Calculated properties

## Co2Lu in I41/amd
r²SCAN results
magnetization μ_0M (r2SCAN): 0.61 T

## LiFe4ScO8 in R3m
r²SCAN results
maximum local magnetic moment: 3.84 μB
saturation magnetisation μ_0M_s: 0.77 T
lowest energy among non-FM spin configurations, referenced to FM: -178 meV per magnetic atom